Simulation summary

## TaNb₂C₂ (tantalum niobium carbide) in R3̄m, vanadium-for-niobium substitution, 1 in every 14 substituted
DFT-r2SCAN results
lattice constant a: 3.143 Å
lattice constant c: 22.39 Å
mean distance from the doped site to its 3 nearest neighbours: 2.067 Å
change in volume per atom: -0.909 %

## Ta4Ni3PtSi4 in P-43m
PET-OMat-S (machine-learned potential) results
energy of formation: -0.3 eV per atom

## Fe-Co-Ni compound FeCo₈Ni₃ in P3̄1m, (101̄0) slab, t_film = 3.7 Å
DFT-r2SCAN results
computed band gap: 0.0 eV

## 6R-TaSe₂, yttrium-for-tantalum substitution (site 1 of 2), 1 in every 8 substituted
rVV10 results
substitution energy: -1.7 eV

## Ta-Rh-Zn compound TaRh₂Zn in I4/mmm, platinum-for-rhodium substitution, 1 in every 16 substituted
DFT-HSE06 results
substitution energy: 0.0 eV

## Mn5Si3-type Y₅Si₃, strontium-for-yttrium substitution (15-fold site), 1 in every 20 substituted
DFT-HSE06 results
substitution energy: 1.2 eV

## CaPt4Si2 in P42/mnm, neutral Pt-on-Si antisite, 28-atom cell, from the pure elements
SevenNet-l3i5 (machine-learned potential) results
defect formation energy: 1.6 eV

## CaRhN (calcium rhodium nitride) in P4₂/mmc, gallium-for-rhodium substitution, 1 in every 8 substituted
MACE-MPA-0 (machine-learned potential) results
substitution energy: 0.0 eV

## PbCdSn2Te4 in P2/m, Ga substituting for Pb, 1 in 4
DFT-PBEsol results
computed gap between filled and empty levels: 0.000 eV

## Ba-Ir-Cu compound BaIrCu in C2/m, (100) slab, t_film = 5.3 Å
r2SCAN+SOC results
remark: doubtful: it includes the strain energy of another functional's geometry
surface energy: 0.6 J/m²

## Hf-Ni-Au-Al compound HfNiAuAl in P3̄m1, (101̄0) slab, t_film = 11.0 Å
DFT-HSE06 results
work function: 3.8 eV

## SnPO₃F in P2₁/c
DFT-HSE06 results
computed band gap: 4.5 eV

## Cd₄HgS₄Se in Imm2, (100) slab, t_film = 8.3 Å
HISS results
electron affinity: 4.1 eV

## ScMnO₃ (scandium manganese oxide) in P2₁/c
DFT-HSE06 results
remark: not the ground state
computed widest gap near the Fermi level: 2.695 eV
computed gap between filled and empty levels: 2.695 eV
largest spin moment on one atom: 3.476 μB
measured: ScMnO3 (hexagonal, P63cm): ordered moment 4 μB (for Mn, 4.2 K, approximate)

## RaCa₂As₂ (radium calcium arsenide) in P3̄m1
DFT-HSE06 results
volume: 34 Å³ per atom

## Sr-In-Sn compound Sr₂InSn in Fm3̄m
DFT-r2SCAN results
volume: 33 Å³ per atom

## B₂NP in Pmn2₁, (100) slab, t_film = 12.9 Å
DFT-r2SCAN results
ionization potential: 5.2 eV

## Mn-Pd-Cu compound MnPd₄Cu₃ in P4/mmm, nickel-for-copper substitution (site 2 of 3), 1 in every 12 substituted
DFT-PBEsol results
remark: not the ground state
density of states within about 0.4 eV of the Fermi level: 0.616 states/eV per atom
spin polarisation near the Fermi level: 0.90 %
net spin moment of the cell: 18.92 μB
largest spin moment on one atom: 3.857 μB

## BaSc₂ZrO₆ (barium scandium zirconium oxide) in Pmn2₁, lanthanum-for-barium substitution, 1 in every 4 substituted
DFT-HSE06 results
computed widest gap near the Fermi level: 4.869 eV
computed gap between filled and empty levels: 0.018 eV
net spin moment of the cell: 1 μB
largest spin moment on one atom: 0.108 μB

## Ca₂RuSi₂ (calcium ruthenium silicide) in C2/m
DFT-r2SCAN results
density of states within about 0.4 eV of the Fermi level: 0.490 states/eV per atom

## SrZrGe₂O₇ in C2, antimony-for-germanium substitution, 1 in every 6 substituted
DFT-PBEsol results
net spin moment of the cell: 1 μB
largest spin moment on one atom: 0.178 μB

## InAl₄AsSb₂P₂ in Imm2
DFT-PBEsol results
hole mass (harmonic mean over directions): 0.311 m_e
energy of mixing from InAl4AsSb4 and InAl4AsP4 in the Imm2 structure: 38.01 meV/atom

## Mo-Ru-Ni compound Mo₃Ru₂Ni in P6̄m2, (112̄0) slab, t_film = 8.2 Å
DFT (LDA) results
computed band gap: 0.0 eV

## Ru-Cu compound RuCu in P6̄m2, (112̄0) slab, t_film = 3.9 Å
SOGGA results
density of states within about 0.2 eV of the Fermi level: 1.594 states/eV per atom

## α-ZrNCl in Pmmn, sheet, 1 layer
G0W0+BSE results
binding energy of the lowest direct exciton: 0.790 eV
energy of the lowest bright exciton: 2.647 eV

## Hg-Mo-Ni-Ir compound HgMoNiIr in I4/mmm
DFT-PBEsol results
density of states within about 0.4 eV of the Fermi level: 0.604 states/eV per atom
shear modulus (Hill average): 78.11 GPa
Young's modulus (Hill average): 208.4 GPa
highest zone-centre vibration of the computed cell: 242.7 cm⁻¹
energy of mixing from HgMoIr2 and HgMoNi2 in the P4/mmm structure: -2.582 meV/atom
Poisson's ratio (Hill average): 0.334

## WMoSTe₃ in Cm, vanadium-for-tungsten substitution, 1 in every 4 substituted
rVV10 results
remark: doubtful: it relaxed to a cell whose proportions differ from the given one's by over 8%
net spin moment of the cell: 0.544 μB
largest spin moment on one atom: 0.221 μB

## In-Al compound InAl₅ in P4/mmm
DFT-r2SCAN results
volume: 18 Å³ per atom

## CaHfV₂O₈ (calcium hafnium vanadium oxide) in I4̄m2
DFT-HSE06 results
lattice constant a: 6.980 Å
lattice constant c: 6.105 Å
density: 5.007 g/cm³
mean distance to the nearest neighbour: 1.788 Å
shortest distance between two atoms: 1.696 Å

## Sn-Hg-Bi compound Sn₂HgBi₂ in P4/mbm
r2SCAN+SOC results
density of states within about 0.2 eV of the Fermi level: 0.441 states/eV per atom

## Sc₄HfN₅ (scandium hafnium nitride) in Immm, (010) slab, t_film = 4.5 Å
GAM results
density of states within about 0.2 eV of the Fermi level: 0.357 states/eV per atom

## Ca₂Ti₃O₈ (calcium titanium oxide) in C2/m, (110) slab, t_film = 10.4 Å
BEEF-vdW results
remark: doubtful: it includes the strain energy of another functional's geometry
surface energy: 0.8 J/m²